First-principles data

formula; case; functional; interatomic distance d_P–Ga from the defect P, averaged over 3 adjacent Ga atoms [Å]
GaN; (P_N–P_N) defect complex, defect charge +2, Cs point symmetry; PBEsol at r2SCAN's lattice; 2.257